DFT results

With r²SCAN, we obtain for VFeCo2As2 (vanadium iron cobalt arsenide) (Pmn21) a volume per atom of 13 Å3/atom. Calculations on Ti2TaC2 (titanium tantalum carbide) (C2/m) with r²SCAN yield a calculated density of 8.10 g cm⁻³, an E_coh per atom of 7.38 eV per atom and a DOS at the Fermi level of 0.287 per eV per atom.